Simulation summary

Within DFT (PBEsol), Zr3Hf2O10 (C2/m) is found to have a mean distance from the Hf site to its 7 nearest neighbours of 2.176 Å.
Within DFT (PBEsol), IrHf₃Si₄ (Pm, No. 6) is found to have a mean distance from the Hf site to its 7 nearest neighbours of 2.714 Å.
Within DFT (PBEsol), ordered Zr₀.₅Hf₀.₅PdSi₂ (Pm, No. 6) is found to have a mean distance from the Hf site to its 7 nearest neighbours of 2.685 Å.